Calculated properties

HSE06 predicts that a Tl-for-Cd substitution (TlCd) in CdMg₂Se₂Te in No. 8 (substituted fraction x = 1/6) (remark: doubtful: it includes the strain energy of another functional's geometry) has a ΔE_sub of 1.55 eV.
PET-MAD-S 1.6 (machine-learned potential) predicts that a Cd-for-In substitution (CdIn) in GaIn₂BSb₄ in No. 25 (substituted fraction x = 1/8) has a ΔE_sub of 0.28 eV.
r²SCAN predicts that a Mg-for-Zn substitution (MgZn) (12-fold site) in Zn₈Pd₄Y in No. 12 (substituted fraction x = 1/16) has a ΔE_sub of -0.01 eV.
mBEEF gives Mg substituting for Ag (site 1 of 2) in AgCrTiS4 in P2/m (1 in 4) (remark: doubtful: it includes the strain energy of another functional's geometry) a ΔE_sub of -2.51 eV.
PET-OMAD-S (machine-learned potential) gives a Ta substitutional (TaY) in hcp yttrium (substituted fraction x = 1/36) a ΔE_sub of 1.43 eV.
optB86b-vdW gives Cu substituting for Ni (site 1 of 2) in RuPtNi2Al4 in P4/mmm (1 in 8) (remark: doubtful: it includes the strain energy of another functional's geometry) a ΔE_sub of 0.84 eV.
LDA predicts that Cd substituting for Mn in CrMn2Si in Fm-3m (1 in 16) (remark: doubtful: it includes the strain energy of another functional's geometry) has a ΔE_sub of 3.71 eV.
MACE-MPA-0 (machine-learned potential) predicts that a Mg-for-In substitution (MgIn) in IGZO in No. 160 (substituted fraction x = 1/4) has a ΔE_sub of -1.09 eV.
HSE06 predicts that La substituting for Y (14-fold site) in MgY4Zn2Al in R-3m (1 in 16) (remark: doubtful: it includes the strain energy of another functional's geometry) has a ΔE_sub of 0.25 eV.
vdW-DF2 gives a Fe-for-Pd substitution (FePd) in Pd₃Se₈ in No. 148 (substituted fraction x = 1/9) (remark: doubtful: it includes the strain energy of another functional's geometry) a ΔE_sub of 0.03 eV.
MS-PBEl predicts that a Br-for-Te substitution (BrTe) in BiLa₂Te in No. 166 (substituted fraction x = 1/7) (remark: doubtful: it includes the strain energy of another functional's geometry) has a ΔE_sub of 0.65 eV.
LDA predicts that a Se-for-B substitution (SeB) in AlB2-type molybdenum diboride (substituted fraction x = 1/16) has a ΔE_sub of 5.86 eV.
optB88-vdW predicts that Cu substituting for Au (next to 7 Al) in CoAu3Al6 in P3m1 (1 in 12) (remark: doubtful: it includes the strain energy of another functional's geometry) has a ΔE_sub of 0.47 eV.
vdW-DF-cx gives a Sn-for-Pb substitution (SnPb) in PbCaBa in No. 62 (substituted fraction x = 1/8) (remark: doubtful: it includes the strain energy of another functional's geometry) a ΔE_sub of -0.31 eV.
r²SCAN gives a Nb-for-Mo substitution (NbMo) (12-fold site) in Mo₃B₂ in No. 127 (substituted fraction x = 1/18) a ΔE_sub of -0.31 eV.
LDA gives an Ag-for-Cu substitution (AgCu) in wurtzite-stannite Cu₂MgSiS₄ (substituted fraction x = 1/8) (remark: doubtful: it includes the strain energy of another functional's geometry) a ΔE_sub of 0.53 eV.
MACE-MPA-0 (machine-learned potential) gives a Hf-for-La substitution (HfLa) in Ta₂LaN₄ in No. 63 (substituted fraction x = 1/6) a ΔE_sub of 0.59 eV.
optPBE-vdW predicts that Te substituting for Ca in CaWO4 in I41/a (1 in 8) (remark: doubtful: it includes the strain energy of another functional's geometry) has a ΔE_sub of 9.02 eV.
r2SCAN+rVV10 gives a Si-for-C substitution (Si_C) (next to 3 Nb and 3 V) in VNb₄TaC₃ in No. 156 (substituted fraction x = 1/12) a ΔE_sub of 2.87 eV.
r2SCAN+D3(BJ) predicts that a Br-for-S substitution (BrS) in TiHf₂SSe₅ in No. 156 (substituted fraction x = 1/4) has a ΔE_sub of 0.49 eV.
PBEsol gives a Cr-for-Bi substitution (CrBi) in rhombohedral bismuth ferrite (substituted fraction x = 1/8) a ΔE_sub of -0.35 eV.
r²SCAN predicts that an In-for-Al substitution (InAl) in lanthanum aluminate in No. 74 (substituted fraction x = 1/12) has a ΔE_sub of 5.34 eV.
r2SCAN+D4 predicts that a Se-for-P substitution (SeP) (site 2 of 3) in In₆P₃AsSb₂ in No. 6 (substituted fraction x = 1/6) (remark: doubtful: it includes the strain energy of another functional's geometry) has a ΔE_sub of -0.14 eV.
LDA gives Cl substituting for Te (site 1 of 4) in TiMo3Te8 in Cm (1 in 16) (remark: doubtful: it includes the strain energy of another functional's geometry) a ΔE_sub of -1.71 eV.